Calculated properties

Compound	Case	Method	Effective number of nearest neighbors of Mg	Average bond distance of Mg to its bonded neighbors [Å]	Effective number of nearest neighbors of Hf	Average bond distance of Hf to its bonded neighbors [Å]	Effective number of nearest neighbors of Mo	Average bond distance of Mo to its bonded neighbors [Å]
monoclinic HfO$_{2}$, space group P21/c, with Mg on 3.12% and Mo on 3.12% of cation sites	cell and ions relaxed to zero stress, single Hf$_{30}$MgMoO$_{64}$ SQS cell	r2SCAN+rVV10	6.0	2.130	6.7	2.122	6.0	1.960